Compound & Case & Method & Remark & Intensity-weighted band center in the harmonic approximation [cm⁻¹] \\
\hline
α-cristobalite SiO2(101) with 4.9 single silanols per nm² & band of the bend of OH bonded to Si (mixed with the Si-O stretch of OH bonded to Si; bend of OH bonded to B; the highest in wavenumber of 3 such; 2 modes per cell) at the reacting site before the step B-O-H* + HfCl4 → B-O-HfCl3* + HCl (earlier: BCl3 binds at O-H and loses Cl as HCl, then H2O replaces the grafted group's Cl with OH, releasing HCl (twice)), 1.6 nm² cell & rev-vdW-DF2 & such values missed their lab check in r2SCAN+rVV10 & 975 \\